Computed values

Boltzmann equation in PET-MAD, on a structure that the potential relaxed and DFT didn't run on Y2Zn3P4 (P63/mmc), temperature: 300 finished: mean lattice thermal conductivity at 300 K by the Boltzmann equation in a learned potential = 3.73 W/(m K), lattice thermal conductivity in its best direction at 300 K by the Boltzmann equation in a learned potential = 4.96 W/(m K), lattice thermal conductivity in its worst direction at 300 K by the Boltzmann equation in a learned potential = 1.28 W/(m K), ratio of the best direction's lattice thermal conductivity to the worst's at 300 K by the Boltzmann equation in a learned potential = 3.89, mean lattice thermal conductivity with one isotope of each element at 300 K by the Boltzmann equation in a learned potential = 3.83 W/(m K), mean width of the phonons, as a share of their frequency, at 300 K by the Boltzmann equation in a learned potential = 2.2 %
r²SCAN run on zinc-blende BN, carriers: electrons, per-atom: 0.1 finished: superconducting temperature with 0.1 electrons per atom in r2SCAN = 27 K, superconducting temperature by anisotropic theory with 0.1 electrons per atom in r2SCAN = 27.1 K, electron-phonon coupling λ with 0.1 electrons per atom in r2SCAN = 0.65, logarithmic mean energy of the phonons that couple with 0.1 electrons per atom in r2SCAN = 83.2 meV
GGA-PBEsol run on Ge4Ir4Sb2S7 (Cmc21) finished: volume = 18.0 Å³/atom
r²SCAN+rVV10 run on In3SbTe2 (I4/mmm) finished: volume = 28.8 Å³/atom